Simulation summary

Crystal, Case, Method, Remark, Result
gas-phase reaction HfCpCl3 + B(OH)(OSiH3)2 → Hf(OB(OSiH3)2)CpCl2 + HCl, second reactant: a molecular model of boron's hydroxyl; surface modeled: silica, transition-state theory with Eckart tunneling on PBE0-D3(BJ)//ωB97X-D3(BJ), not checked against measurements, common logarithm of the high-pressure limiting rate coefficient in cm³ molecule⁻¹ s⁻¹ at 100 °C -19.4; common logarithm of the high-pressure limiting rate coefficient in cm³ molecule⁻¹ s⁻¹ at 200 °C -18.8; common logarithm of the high-pressure limiting rate coefficient in cm³ molecule⁻¹ s⁻¹ at 300 °C -18.4; common logarithm of the high-pressure limiting rate coefficient in cm³ molecule⁻¹ s⁻¹ at 400 °C -18.1
dissociative attachment process e + LuCl₃ → Cl + LuCl₂⁻ in the gas phase, -, PBE0-D3(BJ)//ωB97X-D3(BJ), not checked against measurements, minimum energy thermochemically required for the reaction at 0 K 3.48 eV